{"compound": "monoclinic HfO2", "space_group": "P21/c", "system": "vacancy of O next to a vacancy of O, charge +1, spin 1/2, on the O site with 4 Hf at a mean 2.20 Å and the O site with 3 Hf at a mean 2.08 Å, about C1 symmetry, nucleus: Hf with 6 O at 2.04 to 2.22 Å, 6.28 Å from the atom with the most spin", "method": "DD-PBE0 on HSE06 geometries", "remark": "hardly checked against measurements for such a metal; the orbital term is left out, and may be large; the isotropic part lacks core polarization", "A_iso(¹⁷⁷Hf) [MHz]": 45.8, "dipolar ¹⁷⁷Hf hyperfine coupling constant T (A∥ = a_iso + 2T) [MHz]": 4.74}